First-principles data

Q: What does r²SCAN+rVV10 give for a SrFI/WSTe van der Waals heterostructure?
A: The Eb is 12.3 meV/Å², the interlayer distance is 3.96 angstrom and the interface dipole Δ is -0.0442 eV.

Q: What does r²SCAN+rVV10 give for Fm-3m ThGe (100) with a Fm-3m Al (100) overlayer?
A: The W_sep is 1.74 J m-2, the shortest distance across the interface is 2.53 angstrom and the interfacial contact potential is 0.551 eV.

Task: estimate the r²SCAN+rVV10 result for the W (110)/LaScO3 (100) (orthorhombic perovskite structure) interface.
Answer: interfacial distance 1.61 angstrom

Q: What does r²SCAN+rVV10 with HSE06 band edges give for Ibam Na3AgO2(110) on Pm-3m BaSnO3(100)?
A: The valence band discontinuity ΔEv (positive if higher in the film) is 1.77 eV and the conduction band discontinuity ΔEc (positive if higher in the film) is 1.48 eV.

Q: What does r²SCAN+rVV10 with HSE06 band edges give for the P-3m1 Er2O2Se (0001)/F-43m InP (110) interface (remark: 4f levels left out)?
A: The valence band discontinuity ΔEv (positive if higher in the film) is 0.319 eV and the conduction band discontinuity ΔEc (positive if higher in the film) is 1.91 eV.

Task: estimate the r2SCAN result for a film of Nb on amorphous Al2O3 (remark: a learned potential made the glass).
Answer: work function of the separated electrode 3.79 eV and unrelaxed work of adhesion 2.51 J m-2

Q: What does r²SCAN+rVV10 give for P63/mmc Ru (10-11) with a Pnma Ni3B (011) overlayer, coincidence cell 2?
A: The W_sep is 4.77 J m-2, the shortest distance across the interface is 2.19 angstrom and the interfacial contact potential is -0.130 eV.

Q: What does r2SCAN give for amorphous BScO3 on GaN (remark: a learned potential made the glass)?
A: The gate insulator density ρ_ins is 2.60 g/cm^3 and the electronic dielectric constant of the gate insulator is 2.93.

Q: What does r²SCAN+rVV10 with HSE06 band edges give for the Sb (0001)/CaF2 (110) (fluorite structure) interface?
A: The electron Schottky barrier is 5.29 eV.

Q: What does r²SCAN+rVV10 give for P63mc CdS (0001)A with a P63/mmc Li3As (0001) overlayer, coincidence cell 2?
A: The W_sep is 1.16 J m-2, the shortest distance across the interface is 2.47 angstrom and the interface dipole Δ is -1.29 eV.

Task: estimate the r²SCAN+rVV10 result for a SnS2/GaGeTe van der Waals heterostructure (remark: unreliable, as it has next to no gap).
Answer: Eb 12.5 meV/Å², interlayer distance 3.65 angstrom and interface dipole Δ 0.0532 eV

Q: What does r²SCAN+rVV10 give for monolayer WS2 on Sn(101)?
A: The rigid work of separation is 0.370 J m-2, the interlayer distance is 3.24 angstrom, the WF of the contact is 4.12 eV and the sheet-induced vacuum level shift is 0.232 eV.

Task: estimate the r²SCAN+rVV10 result for P6/mmm LaGa2(10-11) on R-3m AgScO2(0001) (remark: this method failed a lab check: work of separation).
Answer: W_sep 2.70 J m-2

Task: estimate the r²SCAN+rVV10 with HSE06 band edges result for the P42/nmc ZrO2 (001)/Fm-3m PbSe (110) interface, coincidence cell 2.
Answer: valence band discontinuity ΔEv (positive if higher in the film) -3.93 eV and conduction band discontinuity ΔEc (positive if higher in the film) 1.45 eV

Q: What does HSE06 + spin-orbit coupling give for the SiGe (Ge content 3.125%)–SiGe (Ge content 25%) heterointerface, (110) orientation, at the in-plane lattice constant of Si?
A: The conduction band discontinuity ΔEc (positive if higher in the second layer) is 0.0533 eV, the valence band discontinuity ΔEv (positive if higher in the first layer) is -0.241 eV, the calculated Eg(first layer) is 1.09 eV and the calculated Eg(second layer) is 0.907 eV.

Task: estimate the r2SCAN result for NbSi2 on Ge(001).
Answer: interface energy 1.51 J m-2

Task: estimate the r²SCAN+rVV10 with HSE06 band edges result for Fm-3m YP(100) on P63/mmc MgMoN2(10-12) (remark: this method failed a lab check: a barrier's change between two metals on one substrate).
Answer: electron Schottky barrier 1.11 eV and hole Schottky barrier 0.165 eV

Q: What does r²SCAN+rVV10 give for P2/c Lu2WO6(100) on Pa-3 FeS2(100)?
A: The W_sep is 0.989 J m-2, the shortest distance across the interface is 1.97 angstrom and the interface dipole Δ is -0.671 eV.

Task: estimate the r²SCAN+rVV10 result for Fm-3m KI (110) with a Fm-3m Al (111) overlayer, coincidence cell 3 (remark: this method failed a lab check: work of separation).
Answer: W_sep 0.285 J m-2

Q: What does r²SCAN+rVV10 give for Ia-3 In2O3 (100) with an Immm Rb2PtS2 (001) overlayer?
A: The shortest distance across the interface is 2.37 angstrom.

Q: What does r²SCAN+rVV10 with HSE06 band edges give for the Fd-3m Gd2Ti2O7 (100)/F-43m LiZnN (100) interface (remark: 4f levels left out)?
A: The valence band discontinuity ΔEv (positive if higher in the film) is -2.55 eV and the conduction band discontinuity ΔEc (positive if higher in the film) is 0.0412 eV.

Q: What does r²SCAN+rVV10 give for Fm-3m NaF (100) with a P41212 TeO2 (101) overlayer?
A: The W_sep is 0.357 J m-2, the shortest distance across the interface is 2.44 angstrom and the interface dipole Δ is 0.603 eV.

Q: What does r²SCAN+rVV10 give for Pnma BaBr2 (100) with a P213 CoSi (100) overlayer?
A: The shortest distance across the interface is 2.41 angstrom and the interface dipole Δ is -0.143 eV.

Task: estimate the r2SCAN result for a (210) slab of B2 MnNi.
Answer: surface energy 2.21 J m-2

Q: What does PBEsol give for cubic perovskite BaNbO3 [Pm-3m]?
A: The formation enthalpy is -2.96 eV/atom.

Q: What does r²SCAN+rVV10 give for Fm-3m K2PtCl6 (110) with an I4/mmm TiAl3 (001) overlayer (remark: this method failed a lab check: work of separation)?
A: The W_sep is 1.47 J m-2.

Q: What does r²SCAN+rVV10 with HSE06 band edges give for the P4/nmm BaHBr (101)/F-43m AlAs (110) interface?
A: The valence band discontinuity ΔEv (positive if higher in the film) is -2.15 eV and the conduction band discontinuity ΔEc (positive if higher in the film) is -0.0469 eV.

Task: estimate the r²SCAN+rVV10 with HSE06 band edges result for the I4/mcm SrS2 (112)/P4mm BaTiO3 (100) interface.
Answer: valence band discontinuity ΔEv (positive if higher in the film) 3.07 eV and conduction band discontinuity ΔEc (positive if higher in the film) 2.16 eV

Q: What does r²SCAN+rVV10 give for Fd-3m La2Hf2O7(110) on I-42d CuAlSe2(110)?
A: The W_sep is 0.877 J m-2, the shortest distance across the interface is 1.74 angstrom and the interface dipole Δ is -1.55 eV.

Q: What does r²SCAN+rVV10 give for the In (101)/Ta2O5 (111) (B-type pentoxide structure) interface?
A: The interfacial distance is 1.99 angstrom.

Task: estimate the r²SCAN+rVV10 with HSE06 band edges result for the Pm-3m NbIr3 (100)/I-4m2 KGa3 (112) interface (remark: this method failed a lab check: a barrier's change between two metals on one substrate).
Answer: electron Schottky barrier 0.487 eV and hole Schottky barrier 0.0321 eV

Q: What does r2SCAN give for Bi1 Pb1 Tl1 [Imm2]?
A: The magnetization M is 0.00 μ_B/atom.